DFT results

H/Si(111) at a coverage of one H on each first-layer Si, reaction Si-H* + SiH(NMe2)3 → Si-SiH(NMe2)2* + HNMe2 (ligand exchange on a hydrogen-ended surface), 1.15 nm² cell
functional: r2SCAN+rVV10
ΔZPE_ads (pre-reaction state): 0.01 eV
ZPE contribution to ΔE_rxn (separated products relative to separated reactants): 0.06 eV

α-cristobalite SiO2 cut along the (101) plane and hydroxylated to 4.9 Q³ Si–OH groups per nm², etch step (*O)3Si(CH3) + H2O(g) → (*O)2Si(CH3)(OH) + *OH (H2O breaking the Si-O back bond), 1.63 nm² cell
functional: r2SCAN+rVV10
vibrational zero-point correction to ΔE_ads of the unreacted molecule: 0.1 eV